- 4H-SiC [P63mc], As on Si's site next to Be on Si's site, 4H polytype, charge 0, spin 1/2, on the hexagonal site of Si and the quasi-cubic site of Si, about C1 symmetry, nucleus: Si with 4 C at 1.86 to 1.90 Å, 1.86 Å from the atom with the most spin, the highest in isotropic coupling's size of 3 such: r2SCAN on HSE06 geometries (remark: the isotropic part lacks core polarization) ²⁹Si isotropic hyperfine coupling constant 27.0 MHz, anisotropic ²⁹Si hyperfine constant b (A∥ = a + 2b) -0.97 MHz